rev-vdW-DF2 predicts that the RuF₅ + AlH₂ → RuF₄ + AlH₂F reaction with all species adsorbed on Al/Ru-terminated RuAl(110) (remark: the saddle has no imaginary mode on a rigid slab) has a transition-state Ru–F bond length for the bond being broken of 2.21 angstrom, a F-Al separation at the saddle point for the nascent bond of 2.53 angstrom and a q_Bader(ads) at the TS of -1.48 e.